{"formula": "A15 Mo₃Ge", "sg": "Pm-3n", "case": "Co_Ge, 1 out of 8", "xc": "PBEsol", "substitution energy [eV]": 0.86}
{"formula": "tetragonal LaVO₄", "xc": "r²SCAN", "E_f [eV/atom]": -3.33}
{"formula": "TiHf₂S₆", "sg": "P-31m", "case": "two-dimensional (2D) nanosheet, 1-layer-thick film", "xc": "r²SCAN+rVV10", "CBM depth below vacuum [eV]": 5.48}
{"formula": "MgZnSn₂As₄", "sg": "I-4", "case": "Pb_Sn (site 1 of 2), 1 out of 10", "xc": "SevenNet-0 (machine-learned potential)", "substitution energy [eV]": 0.65}
{"formula": "YAlO₃ perovskite", "case": "As_Al, 1 out of 8", "xc": "r²SCAN+D3(BJ)", "computed widest band gap in the vicinity of the Fermi level [eV]": 4.004, "computed E_gap (HOMO-LUMO) [eV]": 4.004}
{"formula": "ZrS₂Br₂", "case": "two-dimensional (2D) nanosheet", "xc": "HSE06", "CBM depth below vacuum [eV]": 4.31}
{"formula": "Na₂BeGeSe₄", "sg": "I-4", "case": "Se_Na⁰ (site 2 of 2), 32 atoms/cell", "xc": "LDA", "remark": "doubtful: the moment doesn't fit the electron count, so bands are partly filled on this k-mesh", "computed E_gap (HOMO-LUMO) [eV]": 0.000}
{"formula": "Y₄PdS₂", "sg": "Cmcm", "xc": "r²SCAN", "unit-cell parameter a [Å]": 3.826, "b-axis length [Å]": 12.76, "unit-cell parameter c [Å]": 13.69}
{"formula": "Sn₃Ge₄Se₂Te₅", "sg": "Cm", "case": "Ga_Sn (site 2 of 3), 1 out of 9", "xc": "PBEsol", "substitution energy [eV]": 0.22}
{"formula": "MgBe₂Se₃", "sg": "Cc", "case": "S_Se (next to 3 Be and 1 Mg), 16.7% S doping", "xc": "TASK", "computed widest band gap in the vicinity of the Fermi level [eV]": 4.043, "computed E_gap (HOMO-LUMO) [eV]": 4.043}
{"formula": "CaLa₂Zn₃", "sg": "P4/mmm", "xc": "PBEsol", "second-order elastic constant C33 [GPa]": 71.17, "second-order elastic constant C44 [GPa]": 33.25, "ν (Hill average)": 0.259, "longitudinal wave speed cL in a polycrystal [km s⁻¹]": 3.735, "S-wave velocity of the polycrystalline material [km s⁻¹]": 2.130, "Debye temperature (elastic) [K]": 241.9}
{"formula": "Lu2Hf4C3N3", "sg": "P2/m", "xc": "HSE06", "DOS within ~0.4 eV of EF [states/eV per atom]": 0.118}
{"formula": "δ-Pd₂Al₃", "case": "Mg_Al (6-fold site), 1 out of 27", "xc": "vdW-DF-cx", "DOS within ~0.4 eV of EF [states/eV per atom]": 0.246}
{"formula": "Al₂Se₅", "sg": "C2/m", "case": "two-dimensional (2D) nanosheet, thickness of 4 layers", "xc": "LDA", "VBM depth below vacuum [eV]": 5.43}
{"formula": "Sr₂VN₃(001) surface", "sg": "C2/c", "case": "thickness t = 12.2 Å", "xc": "r²SCAN+rVV10", "CBM depth below vacuum [eV]": 2.07}
{"formula": "MoGeO4", "sg": "I41md", "case": "(110) surface, 4.5 Å film", "xc": "PBEsol", "CBM depth below vacuum [eV]": 4.76}
{"formula": "Ca₅Ge₃", "sg": "I4/mcm", "case": "Pb_Ge (8-fold site), 1 out of 12", "xc": "rSCAN", "DOS within ~0.4 eV of EF [states/eV per atom]": 0.471}
{"formula": "Mg3Ga13", "sg": "Amm2", "case": "neutral Mg vacancy (next to 10 Ga and 2 Mg), 32-atom cell, Mg-rich", "xc": "PBEsol", "energy of formation [eV]": 0.55}
{"formula": "CrPt₃", "sg": "I4/mmm", "case": "Co_Pt (site 1 of 2), 1 out of 24", "xc": "HSE06", "DOS within ~0.4 eV of EF [states/eV per atom]": 0.670, "near-EF spin polarization [%]": 2.65, "total spin moment per cell [μB]": 2.826, "maximum local spin moment [μB]": 3.456}
{"formula": "Zr₂Ir₂NiCuAl₂", "sg": "P-4m2", "case": "Hf_Zr, 25% Hf doping", "xc": "PBEsol", "DOS within ~0.4 eV of EF [states/eV per atom]": 0.622}
{"formula": "CoPtZn2", "sg": "Fm-3m", "case": "(110) surface, 10.4 Å film", "xc": "mBEEF", "magnetic moment per atom [μ_B/atom]": 0.40}
{"formula": "Ti₂Mn₃Si(10-10) surface", "sg": "P6₃/mmc", "case": "thickness t = 4.1 Å", "xc": "PBEsol+SOC", "work function φ [eV]": 4.13}
{"formula": "Bi2Sb4Se9", "sg": "P-1", "xc": "PET-OMat-S+D3(BJ) (machine-learned potential)", "E_f [eV/atom]": -0.32}
{"formula": "HRhS₂", "case": "two-dimensional (2D) nanosheet", "xc": "HSE06", "CBM depth below vacuum [eV]": 4.54}